B34O9S28 in R3
functional: r2SCAN+rVV10
cell volume per atom: 13.7 A^3/atom

YHfSnN3 in C2/m
functional: r2SCAN+rVV10
cell volume per atom: 14.5 A^3/atom

rhombohedral TaMgO in R-3m
functional: r²SCAN
cell volume per atom: 12.7 A^3/atom

orthorhombic CoV<sub>2</sub>H<sub>6</sub> in Immm
functional: r²SCAN
cell volume per atom: 6.3 A^3/atom

tetragonal AlZn<sub>4</sub>AuAgPd<sub>3</sub> in P4mm
functional: r2SCAN+rVV10
cell volume per atom: 14.4 A^3/atom

orthorhombic ZrCr<sub>2</sub>GeSe<sub>6</sub> in Fdd2
functional: r²SCAN
cell volume per atom: 23.1 A^3/atom

tetragonal CoMn<sub>3</sub>P<sub>3</sub> in P4/nmm
functional: r2SCAN+rVV10
cell volume per atom: 13.4 A^3/atom

tetragonal ScZnN in P4/nmm
functional: r²SCAN
cell volume per atom: 12.4 A^3/atom

hexagonal Ni<sub>2</sub>CoP in P6<sub>3</sub>cm
functional: r2SCAN+rVV10
cell volume per atom: 10.6 A^3/atom

Cd4AlPTe4 in P3
functional: r2SCAN+rVV10
cell volume per atom: 31.4 A^3/atom

triclinic NbMnP<sub>2</sub>O<sub>6</sub> in P1
functional: r2SCAN+U+rVV10
cell volume per atom: 12.3 A^3/atom

triclinic V<sub>2</sub>LuO<sub>6</sub> in P-1
functional: r2SCAN+U
cell volume per atom: 11.7 A^3/atom